Calculated properties

With GGA-PBEsol, we obtain for KIrS2 (P-3m1) a long-wavelength refractive index (mean over directions) of 2.975.
With LDA (VWN), we obtain for PdAuIn2 (Fm-3m) (at the lattice parameters of PdNiIn2) a density of states within about 0.2 eV of the Fermi level of 0.219 states/eV per atom and a mean Fermi velocity of 12.21 10⁵ m/s.
With LAK, we obtain for Mg2ScSn (P4/mmm) (at 6 gigapascals) a density of states within about 0.2 eV of the Fermi level of 0.318 states/eV per atom and a mean Fermi velocity of 7.352 10⁵ m/s.
Calculations on BeMgSn2As4 (I-42m) with rVV10 yield a lowest optical phonon at the zone centre (negative if imaginary) of 70.72 cm⁻¹.